Simulation summary

1. orthorhombic ordered BaSe0.75S0.25 (Pmmm, No. 47): r2SCAN+rVV10 mean Bader basin volume V_Bader of Ba 28.4 Å3, mean Bader basin volume V_Bader of Se 43.0 Å3, mean Bader basin volume V_Bader of S 39.4 Å3